Computed values

DFT (LDA) gives GaAlNAs (P3m1) a DOS within ~0.2 eV of EF of 0.150 states/eV per atom.
DFT (PBE) gives ZrPtSi2 (Pmn2_1) (-2.4% biaxial strain in the (010) plane) a DOS within ~0.2 eV of EF of 0.248 states/eV per atom, a strain energy per atom of 13.60 meV atom⁻¹ and an average in-plane stress (tensile positive) of -5.763 GPa.
DFT (LDA) gives δ-niobium mononitride a DOS within ~0.2 eV of EF of 0.465 states/eV per atom.
DFT (PBE) gives Zr2Ti2VN5 (R-3m) a DOS within ~0.2 eV of EF of 0.472 states/eV per atom.
SCAN predicts that Fe2BiAsO6 (R3) (no spin) has a DOS within ~0.2 eV of EF of 0.586 states/eV per atom.
DFT (r2SCAN) predicts that NbSiC2 (P63mc) (at 5 GPa) has a DOS within ~0.2 eV of EF of 0.384 states/eV per atom.
GFN1-xTB (tight binding) predicts that an ultrathin sheet of NbMoSe4 has a DOS within ~0.2 eV of EF of 0.712 states/eV per atom.
DFT (LDA) predicts that SbScSeTe2 (R3m) (remark: doubtful) has a DOS within ~0.2 eV of EF of 0.021 states/eV per atom.